Calculated properties

| compound | theory | energy difference ΔE with respect to the starting configuration [eV] |
|---|---|---|
| Si: the Si(001) surface with 1 P and 2 H added, and 2 Si removed, structure 451755 | PBEsol | -0.44 |